Computed values

Within r2SCAN+SOC, the (10-10) surface of LuIrSn [P-62m] (12.9 Å film) (remark: doubtful) is found to have an average DOS within approximately ±0.2 eV of the Fermi level of 0.600 states/eV per atom.